DFT results

crystal; symmetry; system; method; Seebeck coefficient at 600 K (doping 1e+21 per cm³) [μV/K]
SnNS; #14; conduction electrons; HSE06 + SOC; -79